Computed values

Task: estimate the PBEsol result for L12 NiPt3 (Pm-3m).
Answer: heat of formation -0.1 eV per atom

Q: What does r²SCAN+D3(BJ) give for C10H12N2 (P21/c, #14) (at 1 GPa)?
A: The unit-cell edge length a is 4.889 angstrom, the cell length b is 7.038 angstrom, the length of lattice vector c is 11.05 angstrom, the calculated density is 1.407 g cm⁻³, the mean nearest-neighbour (NN) spacing is 1.094 angstrom and the shortest H nearest-neighbour distance is 1.014 angstrom.